First-principles data

RhNiMgO4 (#74) was studied in r2SCAN+U, where its 3d-projected electron count per Ni site in the occupied bands equals 8.2, its centre of gravity of the occupied Ni 3d states with respect to the Fermi energy equals -3.23 eV, its 4d-projected electron count per Rh site in the occupied bands equals 7.0, its centre of gravity of the occupied Rh 4d states with respect to the Fermi energy equals -3.04 eV, its 2p-projected electron count per O site in the occupied bands equals 5.1 and its centre of gravity of the occupied O 2p states with respect to the Fermi energy equals -3.99 eV.
RbNaMoF6 (P-31c) was studied in r2SCAN+U shifted to the HSE06 gap, where its real part of the refractive index at 589 nm with the electric field perpendicular to c equals 1.46 and its index of refraction along c at a wavelength of 589 nm equals 1.45.
Within r2SCAN, AuAgF2 (#166) is found to have a resistivity × MFP, worst axis of 79.3 ×10⁻¹⁶ Ω m².
Within r2SCAN+U, Cu2TiF8 (C2/m) is found to have a first-neighbor distance r(Cu–F) of 1.86 Å and a first-neighbor distance r(Ti–F) of 1.87 Å.
Within r2SCAN, GaZn6 (#148) is found to have a calculated density of 6.94 g/cm³.
Within r2SCAN+rVV10, TlNdTe2 (R-3m) is found to have an energy spacing of the two uppermost valence bands of 0.90 eV.
Within r2SCAN, SrPt2Al5 (Immm) is found to have an absorptive part of the interband relative permittivity at 3 eV of 13 and an absorptive part of the interband relative permittivity at 5 eV of 6.7.
Ga2MgTe2Se2 (#1) was studied in HSE06, where its theoretical lowest direct bandgap equals 2.50 eV, its theoretical electronic band gap Eg with SOC included equals 2.33 eV and its theoretical spin-orbit-corrected direct band-gap energy equals 2.33 eV.
Within r2SCAN, ZnRh4Sr2Ge3 (#115) is found to have a D(EF) of 0.39 per eV per atom.
TiZrHf (#187) was studied in r2SCAN, where its unscreened free-carrier plasma energy ħω_p equals 3.13 eV, its energy of the lowest-lying plasmon equals 8.69 eV, its fraction of incident sunlight absorbed by an opaque specimen equals 40 %, its VLT (10 nm film) equals 17 %, its hyperbolic bandwidth equals 0.00 eV and its ⟨ε2^inter⟩ (800–2500 nm) equals 46.
Within r2SCAN, Ti2CuSb3 (P-4m2) is found to have a D(EF) of 0.61 per eV per atom.
Within r2SCAN+U, KCrC2O6 (#148) is found to have a conduction-band density-of-states effective mass of 7.5 m0, a 300 K effective density of conduction-band states NC of 5.1e+20 cm^-3, a ΔE to next CB (same spin) of 0.33 eV, an energy separation to the opposite-spin conduction band minimum of 0.69 eV, an effective mass (holes) of 6.2 m0 and an effective hole mass for density of states calculations of 13 m0.